Computed values

| Crystal | Case | Functional | Remark | Result |
|---|---|---|---|---|
| elementary step SiCl<sub>3</sub>CH<sub>3</sub>* + * → CH<sub>3</sub>* + SiCl<sub>3</sub>* on Mo(110) | - | RPBE//rev-vdW-DF2 | the path may rise further; only an estimate, as no saddle converged; further bonds break past the saddle; the reactant is unbound in this method, so this means little | energy barrier for the surface reaction from the adsorbed initial state 0.23 eV |
| the reaction Ta(NH2)(HI)I3* → Ta(NH2)I3* + HI* on N-terminated ε-TaN(10-11) | - | optB88-vdW//rev-vdW-DF2 | the same calculation in rev-vdW-DF2 missed its lab check; further bonds break past the saddle | energy barrier for the surface reaction from the adsorbed initial state 0.20 eV |
| the reaction CHCHCHC* → CCHCHC* + H* on Ir(111) | - | rev-vdW-DF2 | this method missed its lab check | energy barrier for the surface reaction from the adsorbed initial state 0.32 eV |
| the reaction Si(CH3)3(OC(CH3)(CHC(CH3)(O)))* → acac* + Si(CH3)3* on Ru(0001) | acac: acetylacetonate | optB88-vdW//rev-vdW-DF2 | the same calculation in rev-vdW-DF2 missed its lab check | energy barrier for the surface reaction from the adsorbed initial state 1.14 eV; transition-state energy relative to the gas-phase reactant -1.41 eV |